DFT results

* Pb₃CdS₄ in Imm2, no. 44, (100)-oriented surface, 6.1 Å thick layer: optB88-vdW electron affinity (EA) 4.44 eV
* GaPSe₄ in P4̄2c, no. 112: TM theoretical largest E_g near the Fermi energy 1.569 eV, theoretical energy gap between occupied and unoccupied states 1.569 eV
* Ba2CuZnO4 in P4/mmm, Al substituting for Cu, 1 in 4: LDA mean density of states in a window of roughly ±0.4 eV centred on E_F 0.085 states/eV per atom
* Y₂Cu₂GeSn in P3m1, no. 156: r²SCAN lattice parameter a 4.384 angstrom, c-axis length 7.270 angstrom, mass density 6.812 g/cc, average nearest-neighbor distance 2.697 angstrom, minimum nearest-neighbour distance 2.586 angstrom
* Y₂ZnIn in P4/mmm, no. 123, (110)-oriented surface, 5.1 Å thick layer: r²SCAN work function Φ 3.51 eV
* La₂Rh₄AgAs₃ in C222, no. 21, Rh-site Pd (site 2 of 3), 1-in-12 replacement: optB88-vdW mean density of states in a window of roughly ±0.4 eV centred on E_F 0.587 states/eV per atom
* BiSe2 in P-1: PET-MAD-S 1.6+D3(BJ) (machine-learned potential) volume 29.3 A^3/atom
* AlIn₅Ga₆O₁₈ in P1, no. 1: PBEsol CBM effective mass 0.33 m₀
* seligmannite (CuPbAsS₃), neutral As antisite on the S site (site 4 of 4), 24-atom supercell, elemental reference states: SCAN+rVV10 (remark: doubtful: it includes the strain energy of another functional's geometry) formation energy 1.60 eV
* RbTlS in C2/m, (110) surface, 4.2 Å film: HSE06 IP 4.33 eV
* YScCSe in R3m, no. 160: r²SCAN+rVV10 hole effective mass (harmonic mean over directions) 0.459 m₀
* TlHfS₂F in P2₁/m, no. 11: TM theoretical electronic band gap 1.49 eV
* NiAgCu₄ in P3̄m1, no. 164: PBEsol formation enthalpy 0.09 eV atom⁻¹
* FeAl5 in Pmma, (001) surface, 20.8 Å film: r²SCAN surface energy per unit area 1.35 J m-2
* Al₂Si₂O₇ in P2₁/c, no. 14, (010)-oriented surface, 4.7 Å thick layer: HSE06 IP 8.57 eV
* B1 ThC, C-site P, 1-in-16 replacement: r²SCAN+D3(BJ) mean density of states in a window of roughly ±0.4 eV centred on E_F 0.407 states/eV per atom